{"formula": "rocksalt BaO", "case": "stress-free, space group Fm-3m, pseudocubic axes a ≤ b ≤ c, single domain at 0 K and fixed strain", "xc": "r²SCAN+rVV10 with PBEsol's Born charges and ε∞", "remark": "the soft mode is very sensitive to the pseudopotentials", "static dielectric constant along a": 53.1, "zero-frequency dielectric constant for E ∥ b": 53.1, "static relative permittivity along the c axis": 53.1}
{"formula": "SmScO3 with the perovskite structure", "case": "stress-free Pnma structure, pseudocubic axes a ≤ b ≤ c, single domain, 0 K, constant strain", "xc": "DFT (PBEsol)", "static dielectric constant along a": 26.3, "zero-frequency dielectric constant for E ∥ b": 24.6, "static relative permittivity along the c axis": 24.6}
{"formula": "scandium- and tungsten-doped TiO2 anatase (2 Sc and 1 W in place of titanium in 8 formula units)", "case": "Cm symmetry, lowest in energy of the configurations tested, zero-stress cell, axes as in ideal anatase (a ≤ b), single domain at constant strain and 0 K", "xc": "r²SCAN+rVV10 with its own Born charges and ε∞", "remark": "this method missed its lab check; a very soft mode makes the permittivity uncertain along one axis; functionals disagree over twofold along one direction; functionals disagree on whether it's polar; the cell is polar, so this may be a frozen ferroelectric's response", "static dielectric constant along a": 271, "zero-frequency dielectric constant for E ∥ b": 71.3, "static relative permittivity along the c axis": 20.4}
{"formula": "rutile phase of TiO2", "case": "(001) layer, +3% equibiaxial strain, I-4 monodomain, rutile aristotype axes a ≤ b, constant-strain conditions at 0 K", "xc": "r²SCAN+rVV10 with its own Born charges and ε∞", "remark": "this method missed its lab check; undoped rutile TiO2 comes out much too soft", "static dielectric constant along a": 107, "zero-frequency dielectric constant for E ∥ b": 107, "static relative permittivity along the c axis": 187}